First-principles data

1. Sr2IrGe (strontium iridium germanide) (R3m): GGA-PBEsol (remark: doubtful) Drude plasma frequency for light polarized along c 2.237 eV, ρ_0λ along c 40.08 10⁻¹⁶ Ω m²